DFT results

[PET-MAD-S 1.6 (machine-learned potential)] tetragonal Al4AuPt3Y2 [P-4m2, tetragonal], neutral Al vacancy (V_Al) (site 1 of 3), relative to the pure elements, supercell of 30 atoms: E_f = 2.6 eV
[HSE] orthorhombic Al9WNbTa [Fmm2, orthorhombic], neutral antisite Ta on the Al sublattice (Ta_Al) (next to 8 Al, 1 Nb, 1 Ta and 2 W), relative to the pure elements, supercell of 36 atoms (remark: doubtful: it includes the strain energy of another functional's geometry): E_f = 0.7 eV
[vdW-DF-cx] triclinic Mo3TaSe6Te2 [P1, triclinic], neutral native Mo interstitial (Mo_i), relative to the pure elements, supercell of 24 atoms (remark: doubtful: it includes the strain energy of another functional's geometry): E_f = 1.5 eV
[rVV10] cubic Cr5V3 [Im-3m, cubic], neutral antisite vanadium on the Cr sublattice (next to 2 Cr and 6 V), in the chromium-rich limit, using a cell of 32 atoms (remark: doubtful: it includes the strain energy of another functional's geometry): E_f = 0.4 eV
[HSE] tetragonal Al2GaN3 [P4/nmm, tetragonal], neutral antisite Al on the Ga sublattice (Al_Ga), relative to the pure elements, supercell of 48 atoms (remark: doubtful: it includes the strain energy of another functional's geometry): E_f = -2.6 eV
[BEEF-vdW] trigonal Sn2Al3CoSc3 [P31m, trigonal], neutral antisite Sn on the Sc sublattice (Sn_Sc), relative to the pure elements, supercell of 27 atoms (remark: doubtful: it includes the strain energy of another functional's geometry): E_f = 2.5 eV
[r²SCAN] monoclinic Pt7Nb [C2/m, monoclinic], neutral H in an interstitial position (H_i), in the platinum-rich limit, using a cell of 32 atoms: E_f = 0.6 eV
[BEEF-vdW] tetragonal AgLa2Si2 [P4/mbm, tetragonal], neutral B in an interstitial position (B_i), relative to the pure elements, supercell of 30 atoms (remark: doubtful: it includes the strain energy of another functional's geometry): E_f = 0.9 eV
[r2SCAN+D3(BJ)] trigonal AlGaIn4N6 [P3, trigonal], neutral O in an interstitial position (O_i), relative to the pure elements, supercell of 36 atoms (remark: doubtful: it includes the strain energy of another functional's geometry): E_f = 0.3 eV
[r²SCAN] rhombohedral Ta2WTi2C5 [R3m, rhombohedral], neutral C vacancy (V_C) (next to 3 Ta and 3 W), relative to the pure elements, supercell of 40 atoms: E_f = -0.3 eV
[HSE] monoclinic Pb2Mg2S3Se [Pm, monoclinic], neutral Cu in an interstitial position (Cu_i), relative to the pure elements, supercell of 32 atoms (remark: doubtful: it includes the strain energy of another functional's geometry): E_f = 1.8 eV
[GGA-PBEsol] orthorhombic Ga3Zr2Mg3 [Pmmm, orthorhombic], neutral Zr vacancy (V_Zr), relative to the pure elements, supercell of 32 atoms: E_f = 2.2 eV
[SevenNet-l3i5 (machine-learned potential)] orthorhombic CdPb2Te3 [Immm, orthorhombic], neutral Pb vacancy (V_Pb), relative to the pure elements, supercell of 30 atoms: E_f = 0.9 eV
[PET-OMat-S (machine-learned potential)] rhombohedral Zn3NiSc2 [R-3m, rhombohedral], neutral antisite Sc on the Zn sublattice (Sc_Zn), relative to the pure elements, supercell of 24 atoms: E_f = 0.7 eV
[SG4] ZrAuGe2 [P4/mmm], neutral Ge-on-Au antisite, 32-atom cell, from the pure elements (remark: doubtful: it includes the strain energy of another functional's geometry): E_f = 0.5 eV
[r²SCAN] In2GaN3 [C2221], neutral N vacancy (next to 2 Ga and 2 In), 24-atom cell, from the pure elements: E_f = 2.3 eV